Computed values

- Ta6W (C2/m, No. 12): DFT-r2SCAN average nearest-neighbor distance around Ta (CN = 8) 2.857 angstrom
- SrSiAs2(110) surface (I-42d, No. 122), film thickness 7.5 Å: N12-SX electron affinity (EA) 2.37 eV
- La2Au6Al(11-20) surface (P-3m1, No. 164), film thickness 6.3 Å: DFT-HSE06 (remark: doubtful: it includes the strain energy of another functional's geometry) surface energy γ 0.89 J/m²
- MnFe4Ni15 (P4/mmm, No. 123): PET-OMat-S (machine-learned potential) second-order elastic constant C44 133.8 GPa, Voigt-Reuss-Hill Poisson ratio ν_VRH 0.260
- Ba2ZrSnO6 (P4/mmm, No. 123), neutral interstitial tin (Sn_i), 30-atom supercell, referenced to the pure elements: DFT-r2SCAN formation energy E_f 9.49 eV
- ordered BeHg0.5Zn0.5S2(010) surface (Cm, No. 8), film thickness 5.5 Å: DFT-HSE06 theoretical electronic band gap 3.16 eV
- MnGaSn, (001) film, about 12 Å thick, with In for the outermost Sn: TASK electronic density of states near the Fermi level (within about 0.2 eV) 0.450 states/eV per atom, spin polarization near the Fermi level -5.39 %, largest single-site spin moment (m_max) 3.667 Bohr magnetons
- Pd3Au3Ag3In4Sn2 (R3, No. 146): DFT-r2SCAN formation enthalpy -0.22 eV atom⁻¹
- InGa3N3As(010) surface (Cm, No. 8), film thickness 3.5 Å: DFT-r2SCAN electron affinity (EA) 3.29 eV
- TiNbCo6 (Fm-3m, No. 225): rev-vdW-DF2 electronic density of states near the Fermi level (within about 0.4 eV) 1.206 states/eV per atom
- Y3Co2Ni (P4/mmm, No. 123): DFT-PBEsol lowest zone-centre optic mode frequency (negative when imaginary) 70.17 1/cm
- MoFe4Pt (F-43m, No. 216), lead replacing molybdenum (Pb_Mo), 1 out of 4: DFT-r2SCAN (remark: doubtful) electronic density of states near the Fermi level (within about 0.4 eV) 0.683 states/eV per atom, spin polarization near the Fermi level -35.12 %, net spin magnetic moment per cell 38.36 Bohr magnetons, largest single-site spin moment (m_max) 2.744 Bohr magnetons
- Pt3Ni5(110) surface (P4/mmm, No. 123), film thickness 9.4 Å: MACE-MPA-0 (machine-learned potential) surface energy γ 2.11 J/m²
- Ta2CrMn3 (R-3m, No. 166): DFT-r2SCAN (remark: doubtful) cell length a 4.969 angstrom, lattice parameter c 11.66 angstrom
- GaAl5As3Sb3 (Pm), neutral As-on-Al antisite (site 3 of 5), 48-atom cell: DFT-PBEsol theoretical width of the largest electronic gap close to E_F 0.395 eV, theoretical energy separation between the highest filled and lowest empty states 0.395 eV
- In2NP (Cm, No. 8), neutral vacant indium site (Va_In) (site 3 of 6), 36-atom supercell, referenced to the pure elements: DFT-PBEsol formation energy E_f 4.20 eV